DFT results

GaPO4 (I-4), As substituting for P, 1 in 5 by DFT-PBEsol (remark: doubtful: it includes the strain energy of another functional's geometry) => substitution energy 3.9 eV
(110) Mg2CdO3 surface (I4/mmm), film thickness 4.4 Å by DFT-PBE (remark: doubtful: it includes the strain energy of another functional's geometry) => surface energy σ 0.5 J/m^2
GeSiO4 (Pmmm) by MACE-MPA-0 (machine-learned potential) => V/N 9 Å3/atom
B2Te5 (I4/m) by SCAN => calculated largest eigenvalue gap in the neighborhood of the Fermi level 0.913 eV, calculated HOMO-LUMO energy gap ΔEHL 0.913 eV
Sn4P4IBr3 (P1) by DFT-PBEsol => formation energy referenced to the Cm phases of SnPI and SnPBr 2.294 meV atom⁻¹
H16As3PF4 (Cm) by r2SCAN+D3(BJ)-ATM => electron band mass 0.60 m0
AlGaPAs (Cm) by DFT-PBEsol => lattice parameter a 6.807 Å, unit-cell parameter b 3.930 Å, length of lattice vector c 6.811 Å, ρ 3.916 g cm⁻³, average nearest-neighbor distance 2.387 Å, average distance from Ga to its 4 nearest neighbors 2.405 Å
ThTe2I2 (C2/m), 2D sheet, 1-layer slab by DFT-HSE06 => calculated band-gap energy 2.2 eV
TaNbVN3 (Amm2), neutral vanadium-site vacancy, supercell size: 30 atoms, reference: pure elements by PET-OMat-S (machine-learned potential) => formation energy E_f 3.3 eV
SrCaCd4Sb4 (P-3m1) by DFT-PBEsol (remark: doubtful: the cell and its end members may not have kept one structure) => formation energy referenced to the P-3m1 phases of SrCd2Sb2 and CaCd2Sb2 0.976 meV atom⁻¹
TiCu2 (Cmcm), (001) surface, 8.7 Å film by DFT (LDA) => density of states N(E) averaged over approximately EF ± 0.2 eV 0.678 states/eV per atom
SnS2 (Fd-3m), neutral Sn-site vacancy, supercell of 48 atoms by DFT (LDA) => total spin magnetic moment of the cell 2 μ_B, largest single-site spin moment (m_max) 0.564 μ_B
(100) Sr2ZrTiO6 surface (I4/m), film thickness 11.2 Å by DFT (LDA) (remark: doubtful: it includes the strain energy of another functional's geometry) => surface energy σ 1.3 J/m^2
Ga3P2As (I-4m2), neutral Ga-site vacancy (next to 4 P), supercell size: 30 atoms, reference: pure elements by MACE-MPA-0 (machine-learned potential) => formation energy E_f 2.9 eV
Cs3TlSn2Cl12 (P-4m2) by DFT-r2SCAN => ρ 3.777 g cm⁻³, average nearest-neighbor distance 2.717 Å, lattice parameter a 7.333 Å, length of lattice vector c 10.35 Å, average distance from Tl to its 12 nearest neighbors 3.629 Å, average distance from Cs to its 12 nearest neighbors 3.680 Å
(010) Al2B2As3Sb surface (Cm), film thickness 7.4 Å by DFT-PBEsol => calculated min. direct gap 0.828 eV
2H-WSe2, neutral W self-interstitial, in the selenium-rich limit, using a cell of 24 atoms by rev-vdW-DF2 (remark: doubtful: the cells may differ in a second way, such as a distortion that only some of them made, so their differences needn't come from the stated change) => formation energy E_f 7.4 eV
InAlO3 (C2/m) by DFT-PBEsol (remark: without LO-TO splitting) => ω_max(Γ) 780 cm⁻¹
SnC2Si5 (Amm2) by DFT-PBEsol => ρ 3.735 g cm⁻³, average nearest-neighbor distance 2.058 Å, lattice parameter a 3.725 Å, unit-cell parameter b 6.371 Å, length of lattice vector c 10.61 Å, average distance from C to its 4 nearest neighbors 2.006 Å
bcc Fe by DFT-PBEsol => density of states N(E) averaged over approximately EF ± 0.4 eV 0.932 states/eV per atom, spin polarisation in the vicinity of the Fermi level 34.89 %, largest single-site spin moment (m_max) 2.088 μ_B [experimental value: ordered moment = 2.22 μB (bcc, for Fe, polarised neutron diffraction)]
Fe2CoNi (Pmmm), (110) surface, 6.1 Å film by SevenNet-l3i5 (machine-learned potential) => surface energy σ 2.3 J/m^2
(11-20) TiWN surface (P3m1), film thickness 6.0 Å by DFT-PBEsol => work function φ 3.7 eV
ZrSSe, neutral Se-site vacancy (site 2 of 3) in a sheet, supercell of 24 atoms by DFT (LDA) (remark: doubtful) => total spin magnetic moment of the cell 0.000 μ_B
In2GaSbAs2 (P3m1), (11-20) surface, 6.6 Å film by DFT (LDA) => ionization energy 5.0 eV
Y3ScO6 (R3) by DFT-PBE => lattice parameter a 5.696 Å, length of lattice vector c 14.92 Å
SiO2, (001) thin film, thickness: approx. 9 Å by HSEsol => calculated band-gap energy 5.2 eV
NaLiTa2O6 (R3) by HSE06@PBE => calculated largest eigenvalue gap in the neighborhood of the Fermi level 5.178 eV, calculated HOMO-LUMO energy gap ΔEHL 5.178 eV
In4N3Cl3 (Cm) by PBE0@PBE => calculated band-gap energy 0.9 eV
Mg4CoNi (C222) by DFT-PBEsol => ρ 3.581 g cm⁻³, average nearest-neighbor distance 2.614 Å, lattice parameter a 5.119 Å, unit-cell parameter b 8.892 Å, length of lattice vector c 13.13 Å, average distance from Ni to its 10 nearest neighbors 2.629 Å
CsRb3Ga4S8 (C2) by DFT-r2SCAN => V/N 30 Å3/atom
monoclinic GaAlO3 (C2/m) by DFT-PBE (remark: doubtful: it includes the strain energy of another functional's geometry) => E_f -2.3 eV/atom
cassiterite (SnO2), (100) surface plane, film thickness 7.2 Å by CHGNet 0.3.0 (machine-learned potential) => surface energy σ 0.9 J/m^2